Task: estimate the DFT-PBEsol result for migration of the Ti interstitial in wurtzite BeO (P63mc) (path: the lowest for long-range travel within one plane, charge +2) (remark: not checked against measurements).
Answer: migration barrier 1.18 eV and migration volume (positive if pressure raises the barrier) -0.3 Å³